Task: estimate the MACE-MPA-0 (machine-learned potential) result for orthorhombic ordered InP0.75As0.25 (space group Amm2, No. 38) ([001] axis strained uniaxially by -1%).
Answer: atomic volume 27.3 A^3/atom

Task: estimate the GFN1-xTB (tight binding) result for monoclinic CoNi3GeSi3 (space group Pm, No. 6) (biaxial ε_∥ = +2%, (010) plane) (remark: doubtful: it relaxed to a cell whose proportions differ from the given one's by over 8%).
Answer: atomic volume 13.4 A^3/atom